Simulation summary

molybdenum phosphide (Mo3P) [C2, #5] was studied in DFT (PBEsol), where its mean density of states in a window of roughly ±0.4 eV centred on E_F equals 0.686 states/eV per atom.
A neutral Cr vacancy in CrAl [Fd-3m] (32-atom cell) was studied in MS0 (remark: doubtful: the moment doesn't fit the electron count, so bands are partly filled on this k-mesh), where its net spin magnetization integrated over the cell equals 5.088 μ_B and its maximum local spin moment equals 3.017 μ_B.
Within r2SCAN+rVV10, VPd3 intermetallic [Pm-3m, #221] is found to have a mean density of states in a window of roughly ±0.4 eV centred on E_F of 0.965 states/eV per atom, a spin polarisation near the Fermi level of 59.18 % and a maximum local spin moment of 1.599 μ_B.
C replacing Se in rock-salt MgSe [Fm-3m, #225] (1 in every 27 substituted) was studied in DFT (LDA), where its net spin magnetization integrated over the cell equals 2 μ_B and its maximum local spin moment equals 1.069 μ_B.